Calculated properties

At the PBE+D3(BJ) level, ordered RuBr₁.₅I₁.₅ (Amm2) (under biaxial strain of +2.4% in the (100) plane, other dimensions fixed) shows a mean distance to the nearest neighbour of 2.583 Å, a shortest distance from Ru to its first shell of neighbours of 2.540 Å and a longest distance from Ru to its first shell of neighbours of 2.989 Å.